Computed values

[PBE+D3(BJ)] HfZrSe2Te2 (P2/m), neutral Zr vacancy, 24-atom cell: DOS within ~0.4 eV of E_F = 0.372 states/eV per atom
[PBEsol] HfTaRe (Imma): DOS within ~0.4 eV of E_F = 0.490 states/eV per atom
[PBE] Hf₅C₂N₃ (C2/m), Se-for-N substitution (Se_N) (site 2 of 2), site fraction 1/9: DOS within ~0.4 eV of E_F = 0.243 states/eV per atom
[PBEsol] L10 PdAu (P4/mmm) (remark: doubtful): DOS within ~0.4 eV of E_F = 0.718 states/eV per atom, ΔH_mix from the Fm3̄m end members Pd and Au = -79.94 meV per atom
[LDA] Ti3Pb (P63/mmc), Mg substituting for Pb, under +1.2% of biaxial strain in the (0001) plane, 25% Mg: DOS within ~0.4 eV of E_F = 1.238 states/eV per atom
[PBEsol] SmAgCu₄ (F4̄3m), Pd-for-Ag substitution (Pd_Ag), site fraction 1/4 (remark: not the ground state; doubtful): DOS within ~0.4 eV of E_F = 1.454 states/eV per atom, spin polarization ratio near the Fermi energy = 68.16 %
[PBEsol] Pd₂InSb (P4/mmm), neutral Pd-on-In antisite defect (Pd_In), 32 atoms/cell: DOS within ~0.4 eV of E_F = 0.411 states/eV per atom
[rev-vdW-DF2] L12 Pt₃Pb (Pm3̄m): DOS within ~0.4 eV of E_F = 0.362 states/eV per atom
[PBE] AgAl (P6̄m2): DOS within ~0.4 eV of E_F = 0.278 states/eV per atom
[LDA] HfTaNbC₃ (P3m1), neutral interstitial H (Hᵢ), 24 atoms/cell: DOS within ~0.4 eV of E_F = 0.267 states/eV per atom
[PBEsol] TaNb4N5 (Amm2), Cl substituting for N (site 5 of 5), 10% Cl: DOS within ~0.4 eV of E_F = 0.235 states/eV per atom
[LDA] hcp In, substitutional Nb impurity (Nb_In), site fraction 1/36: DOS within ~0.4 eV of E_F = 0.561 states/eV per atom
[GFN1-xTB (tight binding)] NbSi₅C₆ (P3m1): DOS within ~0.4 eV of E_F = 0.271 states/eV per atom
[PBE] CoAl (P4/mmm), neutral vacancy on the Co sublattice (V_Co), biaxial ε_∥ = -0.5% on (001), 32 atoms/cell (remark: doubtful: the average over energy may be far from the value at the Fermi level itself, and can even change the other way): DOS within ~0.4 eV of E_F = 0.455 states/eV per atom
[AM05] C15 CaAl2 (Fd-3m), Pb substituting for Al, 1 in 32: DOS within ~0.4 eV of E_F = 0.489 states/eV per atom
[PBEsol] Hf₃ZrC₂N₂ (I4/mmm), O-for-N substitution (O_N), site fraction 1/8: DOS within ~0.4 eV of E_F = 0.222 states/eV per atom
[PBE] SrCaAl₄Si₄ (P2/m), In-for-Al substitution (In_Al) (site 2 of 2), with 25% indium: DOS within ~0.4 eV of E_F = 0.136 states/eV per atom
[WC] WMo₃N₄ (P3̄m1), C-for-N substitution (C_N) (next to 6 Mo), site fraction 1/16: DOS within ~0.4 eV of E_F = 0.374 states/eV per atom
[r2SCAN+D3(BJ)] CsBi₂ (Fd3̄m) (remark: doubtful): DOS within ~0.4 eV of E_F = 0.583 states/eV per atom
[r²SCAN] Na₂Sn₅Bi (I4/mmm): DOS within ~0.4 eV of E_F = 0.411 states/eV per atom
[r²SCAN] β-GeTe: DOS within ~0.4 eV of E_F = 0.097 states/eV per atom
[PBEsol] LaPd₂Zn (P6₃/mmc): DOS within ~0.4 eV of E_F = 0.452 states/eV per atom
[MS2] TiVGe₂Si₂ (F222): DOS within ~0.4 eV of E_F = 0.365 states/eV per atom
[PBEsol] CoAg (R-3m): DOS within ~0.4 eV of E_F = 1.138 states/eV per atom, spin polarization ratio near the Fermi energy = -72.53 %, maximum local spin moment = 1.714 μB
[PBEsol] L12 NbZn3 (Pm-3m): DOS within ~0.4 eV of E_F = 0.355 states/eV per atom
[PBEsol] Fe2PtPd (Cmmm): DOS within ~0.4 eV of E_F = 0.756 states/eV per atom, spin polarization ratio near the Fermi energy = -43.16 %, polycrystalline shear modulus in the Voigt-Reuss-Hill approximation = 98.31 GPa, isotropic Young's modulus in the Voigt–Reuss–Hill (VRH) scheme = 255.9 GPa, maximum local spin moment = 2.860 μB, ν (Hill average) = 0.301
[optB88-vdW] IrTe2 (Pa-3), neutral Ir vacancy, 24-atom cell: DOS within ~0.4 eV of E_F = 0.522 states/eV per atom
[r²SCAN] NbW₂S₆, 2D form: DOS within ~0.4 eV of E_F = 0.300 states/eV per atom
[PBEsol] SrAu₅ (P6/mmm), neutral vacancy on the Au sublattice (V_Au) (6-fold site), 36 atoms/cell: DOS within ~0.4 eV of E_F = 0.346 states/eV per atom
[LDA] WVS4 (P-6m2): DOS within ~0.4 eV of E_F = 0.393 states/eV per atom, spin polarization ratio near the Fermi energy = -4.79 %, maximum local spin moment = 0.261 μB
[PBE] TaRu2Al (P4/mmm), Zn substituting for Al, 1 in 8: DOS within ~0.4 eV of E_F = 0.207 states/eV per atom
[revTPSS] SnSiGe₂ (P3m1): DOS within ~0.4 eV of E_F = 0.116 states/eV per atom